Calculated properties

We ran DFT (r2SCAN) on YZrSb (I4/mmm) and found that its formation energy from the elements is -0.94 eV/atom.